DFT results

| crystal | system | method | remark | result |
|---|---|---|---|---|
| regular zinc-oxygen bond near the interface of amorphous SiO2 on amorphous InGaZnO4 | 0.6 Å into the amorphous SiO2 from interface 1, total charge 0, reaction: Zn-O + HF → Zn-F + H-O | r2SCAN+rVV10 + transition-state theory with a kT/h prefactor | one path at one site in one model; not checked against measurements | log10 of the zero-point-energy-corrected forward reaction frequency in Hz (s⁻¹) at 125 °C -1.1; log10 of the zero-point-energy-corrected forward reaction frequency in Hz (s⁻¹) at 400 °C 4.9 |
| near-interface Si dangling bond with three C neighbours at nitrided SiO2 on the (0001) and (000-1) faces of 4H-SiC | 0.7 Å into the 4H-SiC from interface 1, the Si face, (0001), of 4H-SiC against nitrided SiO2, total charge 0, reaction: Si• + HF → Si-F + H | HSE06 + transition-state theory with a kT/h prefactor | one path at one site in one model; the reactants have a lower arrangement; not checked against measurements | log10 of the zero-point-energy-corrected forward reaction frequency in Hz (s⁻¹) at 125 °C 2.4; log10 of the zero-point-energy-corrected forward reaction frequency in Hz (s⁻¹) at 400 °C 6.9 |
| SiO2 on (001)-oriented Si (structure model 2) | Si dangling bond (backed by three Si, a centre of the Pb family) near the interface, 1.1 Å into the Si from interface 1, total charge 0, reaction: Si• + H2 → Si-H + H | LC-ωPBE + transition-state theory with a kT/h prefactor | one path at one site in one model; the released atom ends up bonded, not free; the same calculation in HSE06 missed its lab check | log10 of the zero-point-energy-corrected forward reaction frequency in Hz (s⁻¹) at 125 °C -1.1; log10 of the zero-point-energy-corrected forward reaction frequency in Hz (s⁻¹) at 400 °C 4.9 |
| Si_3≡Si• near SiO2 on Si0.75Ge0.25(001) strained to the Si lattice | 0.8 Å into the Si0.75Ge0.25 from interface 2, total charge 0, reaction: Si• + NH3 → Si-NH2 + H | LC-ωPBE + transition-state theory with a kT/h prefactor | one path at one site in one model; the bonds that change differ from those named; the released atom ends up bonded, not free; not checked against measurements | log10 of the zero-point-energy-corrected forward reaction frequency in Hz (s⁻¹) at 125 °C -4.9; log10 of the zero-point-energy-corrected forward reaction frequency in Hz (s⁻¹) at 400 °C 2.6 |
| N vacancy near the interface of Si3N4 on polar GaN surfaces | 5.3 Å into the amorphous Si3N4 from interface 2, the N face, (000-1), of GaN against Si3N4, total charge +2, reaction: H in the N vacancy → the vacancy + H on a nearby anion | r2SCAN + transition-state theory with a kT/h prefactor | one path at one site in one model; a route with other bond changes is lower; not checked against measurements | log10 of the zero-point-energy-corrected forward reaction frequency in Hz (s⁻¹) at 125 °C -16.1; log10 of the zero-point-energy-corrected forward reaction frequency in Hz (s⁻¹) at 400 °C -4.0; log10 of the ZPE-corrected reverse rate constant in s⁻¹ at 125 °C -8.8; log10 of the ZPE-corrected reverse rate constant in s⁻¹ at 400 °C 0.3 |